Simulation summary

Within r²SCAN+rVV10, Ba3YScS6 in R-3c is found to have an energy spacing of the two uppermost valence bands of 0.00 eV.
Within r²SCAN+rVV10, C18H14ClNO3 in P21 is found to have an energy spacing of the two uppermost valence bands of 0.09 eV.
CsKTl2Cl4 in P2/m was studied in r²SCAN+rVV10, where its energy spacing of the two uppermost valence bands equals 0.62 eV.
C8H12Li2N2O13 in P21/m was studied in r²SCAN+rVV10, where its energy spacing of the two uppermost valence bands equals 0.00 eV.
Within r2SCAN meta-GGA, GeO2 in I41/amd is found to have an energy spacing of the two uppermost valence bands of 0.00 eV.
Within r2SCAN meta-GGA, Cu2ZrSe2S in C2/m is found to have an energy spacing of the two uppermost valence bands of 0.11 eV.
Within r2SCAN meta-GGA, Pb2(CN2)Cl2 in C2/m is found to have an energy spacing of the two uppermost valence bands of 0.77 eV.
Within r²SCAN+rVV10, C20H18OS in P21 is found to have an energy spacing of the two uppermost valence bands of 0.00 eV.
Ag8SeCl6 in R-3 was studied in r2SCAN meta-GGA, where its energy spacing of the two uppermost valence bands equals 0.07 eV.
CaAl2SiO6 in C2 was studied in r2SCAN meta-GGA, where its energy spacing of the two uppermost valence bands equals 0.41 eV.
Rb2SiCl5F in I4mm was studied in r²SCAN+rVV10, where its energy spacing of the two uppermost valence bands equals 0.08 eV.
Within r²SCAN+rVV10, K2CeHgS4 in P2/m is found to have an energy spacing of the two uppermost valence bands of 0.58 eV.
Within r2SCAN meta-GGA, BaMg2N2 in P-3m1 is found to have an energy spacing of the two uppermost valence bands of 0.03 eV.
RbLiGa2Br8 in R-3 was studied in r²SCAN+rVV10, where its energy spacing of the two uppermost valence bands equals 0.00 eV.
C10H8Cl2I2N2Pt in C2/c was studied in r²SCAN+rVV10, where its energy spacing of the two uppermost valence bands equals 0.00 eV.
Ba2Sr(BO3)2 in R-3m was studied in r2SCAN meta-GGA, where its energy spacing of the two uppermost valence bands equals 0.13 eV.
Na4NdHo3Te8 in R-3m was studied in r²SCAN+rVV10, where its energy spacing of the two uppermost valence bands equals 0.00 eV.
K2GaI5 in I4mm was studied in r²SCAN+rVV10, where its energy spacing of the two uppermost valence bands equals 0.24 eV.
Within r²SCAN+rVV10, C30H26N4S4 in P-1 is found to have an energy spacing of the two uppermost valence bands of 0.05 eV.
Hg3OCl2 in P-1 was studied in r²SCAN+rVV10, where its energy spacing of the two uppermost valence bands equals 0.24 eV.
Within r²SCAN+rVV10, Lu2SnAt2 in R-3m is found to have an energy spacing of the two uppermost valence bands of 0.00 eV.
Cs5SbS4Br2 in Amm2 was studied in r²SCAN+rVV10, where its energy spacing of the two uppermost valence bands equals 0.00 eV.
Within r²SCAN+rVV10, Ba2SrSnS4 in Imma is found to have an energy spacing of the two uppermost valence bands of 0.02 eV.
Within r²SCAN+rVV10, UOCl4 in I4/m is found to have an energy spacing of the two uppermost valence bands of 0.07 eV.
Within r2SCAN meta-GGA, BaPt(BO3)2 in R-3 is found to have an energy spacing of the two uppermost valence bands of 0.12 eV.
C10H6Cd2O10 in C2/c was studied in r²SCAN+rVV10, where its energy spacing of the two uppermost valence bands equals 0.00 eV.
BaCu2GeS4 in I-42m was studied in r2SCAN meta-GGA, where its energy spacing of the two uppermost valence bands equals 0.69 eV.
C24H44N2O4 in P-1 was studied in r²SCAN+rVV10, where its energy spacing of the two uppermost valence bands equals 0.02 eV.
CsCaSb in P4/nmm was studied in r²SCAN+rVV10, where its energy spacing of the two uppermost valence bands equals 0.00 eV.
Within r²SCAN+rVV10, C10H4Fe2O7S in P-1 is found to have an energy spacing of the two uppermost valence bands of 0.02 eV.
Within r²SCAN+rVV10, PmCuPBr in R-3m is found to have an energy spacing of the two uppermost valence bands of 0.00 eV.
MgCdPdO4 in Imma was studied in r2SCAN meta-GGA, where its energy spacing of the two uppermost valence bands equals 0.00 eV.